We ran transition-state theory on r2SCAN+rVV10 (no better than guessing on published processes) on the initial uptake of bis(tert-butylimido)bis(dimethylamido)molybdenum after the inhibitor acetic acid (100 Pa; a layer with a one-molecule gap in each cell wherever it stays) on bare TiN(100) vs. amorphous SiO2 (4.1 OH nm⁻²) (precursor pressure at the surface 10 Pa) (remark: this method missed its lab check on sticking probabilities; first steps on ideal surfaces, not a film's selectivity; one patch of a glass that a learned potential made; the slab has a lower form; this approach missed its lab check on selectivity; uptake on SiO2 is rough; uptake on TiN(100) may be too low) and found that its decades of uptake selectivity, TiN(100) over SiO2, at 150 °C is -23.7.